* orthorhombic Mg2ZnSSe2 (100) (space group Cmc21), thickness t = 18.5 Å: r2SCAN E_vac − E_CBM 3.1 eV
* orthorhombic NaO (sodium peroxide) (space group Cmce), (110) slab, thickness t = 6.4 Å: r2SCAN E_vac − E_CBM 0.9 eV
* orthorhombic InGa4AsSb4 (100) (space group Imm2), thickness t = 6.5 Å: HSE06 E_vac − E_CBM 4.4 eV
* orthorhombic LiAlSe2 (lithium aluminum selenide) (space group Pna21), (010) slab, thickness t = 8.3 Å: PBEsol E_vac − E_CBM 3.4 eV
* tetragonal TlAlPo2 (101) (space group I4/mcm), thickness t = 10.7 Å: PBEsol E_vac − E_CBM 3.9 eV
* monoclinic AgInSeTe (010) (space group Cc), thickness t = 4.4 Å: sX-LDA E_vac − E_CBM 4.1 eV
* orthorhombic Ag3AsS4 (silver thioarsenate) (space group Pmn21), (100) slab, thickness t = 11.6 Å: MS0 E_vac − E_CBM 4.3 eV
* trigonal BeZnTe2 (11-20) (space group P3m1), thickness t = 10.3 Å: r2SCAN E_vac − E_CBM 3.2 eV
* rhombohedral Pb4S2SeTe (10-10) (space group R-3m), thickness t = 6.2 Å: SOGGA E_vac − E_CBM 4.1 eV
* rhombohedral Tl2MnSnCl6 (11-20) (space group R-3), thickness t = 11.1 Å: HSE06 (remark: not the ground state) E_vac − E_CBM 2.8 eV
* tetragonal GaNbO4 (gallium niobate) (space group I41md), (110) slab, thickness t = 4.6 Å: r2SCAN+rVV10 E_vac − E_CBM 4.3 eV
* orthorhombic Pb2SeTe (110) (space group Pmn21), thickness t = 12.6 Å: HLE16 E_vac − E_CBM 4.3 eV
* rhombohedral RbScS2 (11-20) (space group R-3m), thickness t = 5.7 Å: HISS E_vac − E_CBM 1.9 eV
* orthorhombic Bi3InSe6 (110) (space group Cmc21), thickness t = 8.9 Å: r2SCAN E_vac − E_CBM 4.5 eV
* monoclinic BaWN3 (010) (space group C2/m), thickness t = 7.7 Å: optB88-vdW E_vac − E_CBM 2.1 eV
* trigonal In2GaPSb2 (11-20) (space group P3m1), thickness t = 8.7 Å: r2SCAN+rVV10 E_vac − E_CBM 3.9 eV